Calculated properties

Compound; Space group; Case; Method; Remark; Result
Al3Pt2; P-3m1; N at a vacancy of Pt near Pt on Al's site, replacing one 1a Al atom; RPBE; not checked against measurements; formation energy relative to that of interstitial N next to a vacancy of Al, vacancy on the 1a Al site -0.14 eV
zinc-blende GaP; F-43m; Sr on Ga's site; DD-RSH-CAM; -; "distance from the Sr atom to its nearest neighbour, P (charge +1) 2.78 Å; displacement of the Sr atom from the lattice site (charge +1) 1.11 Å; distance from the Sr atom to its nearest neighbour, P (charge 0) 2.71 Å; displacement of the Sr atom from the lattice site (charge 0) 0.93 Å; distance from the Sr atom to its nearest neighbour, P (charge -1) 2.70 Å; displacement of the Sr atom from the lattice site (charge -1) 0.82 Å"
CH3CHCHC(CH3)O on the (001) face of Al/Cu-terminated η2-CuAl in the b < c < a setting; -; -; rev-vdW-DF2; -; "shortest bond from adsorbate C to surface Al 2.04 Å; shortest bond from adsorbate O to surface Al 1.81 Å; longest C-C bond length within the adsorbate 1.53 Å; C-O bond length within the adsorbate 1.32 Å"
hydroxylated anatase TiO2(001) at a terminal OH coverage of 4.7 nm⁻²; -; "C atom (in C3H6O; bonded to 3 H and C; one of 2 alike) of reacted acetone (turned into C3H7O2 (with OH from the slab, on Ti)), adsorbed at an areal density of 0.78/nm²"; HSE06 ΔSCF on r²SCAN+rVV10 geometries; "not checked against measurements; the real surface's full reconstruction is left out; other products may be lower"; core-level C 1s binding-energy shift (relative to C bonded to 3 H and C in gaseous acetone) -1.02 eV
Bi_BV_N centre in freestanding single-layer hexagonal BN; -; -; HSE06; such sites, shapes and spins missed their lab check; "net spin moment (charge -1) 0.0 μB; distance from the Bi atom to its nearest neighbour, B (charge -1) 2.32 Å; Bader charge of the Bi atom (charge -1) 0.79 e"
amorphous In-Ga-Zn oxide (In:Ga:Zn = 2:3:1); -; "O atom (bonded to 1 In, 2 Ga and 1 Zn; to 1 In, 1 Ga and 1 Zn without the defect; 3.16 Å from the defect) at interstitial H (charge -1; as a hydroxyl; nearest metals Ga at 2.4 Å, Zn at 2.6 Å, In at 2.8 Å, Ga at 3.0 Å and Ga at 3.1 Å)"; HSE06 on r²SCAN geometries; "such values missed their lab check; a learned potential made the glass; metals trap two of the electrons, and in HSE06 such forms are almost never as stable as charge +1; includes a lasting rearrangement of the glass"; quadrupole coupling C_Q of ¹⁷O 3.43 MHz
ZrO2:(Y,H) in the polar Pca2₁ phase, 6.25% cation-site Y and 3.12% anion-site H; -; fully relaxed, single Zr30Y2O62H2 SQS; PBEsol; not checked against measurements; "lattice constant a 5.262 Å; lattice constant b 5.063 Å; lattice constant c 5.091 Å"
wet-etch step in which OH⁻ breaks the Ge-Ge bond of GeH-Ge at a corner of a ten-atom germanium cluster terminated by H (cluster model of the (111) Ge face), in aqueous solution; -; with 3 extra water molecules treated explicitly, 1 mol L⁻¹ etchant, direct pathway involving no adduct; ωB97M-V/SMD//B3LYP-D4; this method missed its lab check; "Gibbs energy of the reactant complex relative to the separated reactants (25 °C) 24.8 kJ/mol; Gibbs energy of the intermediate relative to the separated reactants (with the bond broken and a new group on the center, 25 °C) 83.7 kJ/mol; Gibbs energy of the second transition state relative to the separated reactants (H transfer, 25 °C) 126.4 kJ/mol; Gibbs energy of the product complex relative to the separated reactants (25 °C) 49.5 kJ/mol"
bare Rh(111); -; "band of the antisymmetric C-H stretch of CH3 bonded to C (mixed with the symmetric C-H stretch of CH2 bonded to C and Rh; the 2nd highest in wavenumber of 3 such; one mode per cell) at the reacting site after the step ZnEt2 → ZnEt* + Et*, 1.0 nm² cell"; r²SCAN+rVV10; the product may have lower forms; "mean length of the stretching bonds 1.101 Å; Cartesian force constant between the bond's two atoms (along the bond) 27.8 eV/Å²; share of the named motion in the band 62 %"
low-density amorphous InGaZnO4 (5.24 g/cm³); -; hydroxyl's O at interstitial H (charge +1); LAK ΔSCF on r²SCAN geometries; "a learned potential made the glass; without the cell's charged background, about 0.2 eV higher per unit of positive charge; some sites aren't minima in HSE06; some sites include a lasting rearrangement of the glass"; "core-level O 1s binding-energy shift (relative to its element's mean in the defect-free film, mean over 36 sites) 1.68 eV; core-level O 1s binding-energy shift (relative to its element's mean in the defect-free film, lowest of 36 sites) 0.63 eV; core-level O 1s binding-energy shift (relative to its element's mean in the defect-free film, highest of 36 sites) 2.32 eV"
near-interface H interstitial at Al2O3 on Al0.25Ga0.75N(0001); -; a-Al2O3/Al0.25Ga0.75N(000-1) (N face) interface 2, 4.6 Å into the a-Al2O3, 1 O bonded at q = +1, 1 Al bonded at q = -1; TASK; "one site in one model; a metastable level in HSE06; the same calculation in HSE06 missed its lab check"; transition level above valence band of Al0.25Ga0.75N (0/-1) 0.76 eV
1L-Ga2Se3 (α-In2Se3 type); -; at +1% biaxial strain, in a form with both metals fourfold, on the polar form's lattice; r²SCAN+rVV10; not checked against measurements; energy relative to the polar form 16.57 meV per 5-atom cell